DFT results

According to PBEsol, In4NSb3 (space group I222) has a cell volume per atom of 23.6 Å3/atom.
At the r2SCAN level, V₃Ru₂ (space group P4/mmm, No. 123) (-1% biaxial strain in the (110) plane) shows a cell volume per atom of 13.2 Å3/atom.